rutile SnO2(110) with 4.7 nm⁻² terminal OH and 4.7 nm⁻² bridging OH, reaction Ru(tmm)(CO)3 → Ru(tmm)(CO)2* + CO (Ru(tmm)(CO)3 = tricarbonyl(trimethylenemethane)ruthenium), in-plane cell area 1.29 nm² / r2SCAN+rVV10 (remark: sensitive to the slab's thickness) / Ru-O distance at the transition state (a bond that the reaction forms): 2.69 Å / Ru-C distance at the transition state (a bond that the reaction breaks): 2.72 Å / lower bound on the transition state's imaginary frequency: 108 cm-1 / zero-point correction to the transition-state energy (relative to the separated reactants): -0.04 eV